Simulation summary

According to r²SCAN, an O atom (bonded to 4 Zn at 1.90 to 2.36 Å) in amorphous indium zinc oxide with an atomic In:Zn ratio of 1:1 (undefected host, quenched structure no. 5) (remark: such values missed their lab check; a learned potential made the glass) has an oxygen-17 quadrupolar coupling C_Q of 2.38 MHz and an asymmetry ηQ of the quadrupole coupling tensor of 0.36.

According to HSE, a Re dopant on an Al site (Re_Al) in ordered In0.25Al0.75As in P-43m, #215 (ordered phase of the alloy) has a d_min(Re–As), q = +2 of 2.40 Å, an off-center displacement of Re (charge state +2) of 0.02 Å, a d_min(Re–As), q = +1 of 2.41 Å, an off-center displacement of Re (charge state +1) of 0.01 Å, a d_min(Re–As), q = 0 of 2.41 Å and an off-center displacement of Re (charge state 0) of 0.01 Å.